Within r2SCAN, low-density a-InGaZnO$_{4}$ (4.75 g/cm³) with interstitial H (charge -1, as a hydroxyl whose O is bonded to Zn at 2.12 Å, In at 2.18 Å, In at 2.32 Å, with the next O 2.21 Å from H) (remark: a learned potential made the glass; this method's wavenumbers just missed their lab check) is found to have an ω(O-H), harmonic stretch of 3718 cm⁻¹, an O–H bond distance of 0.967 Å and a Bader charge of the hydrogen atom of 0.57 e.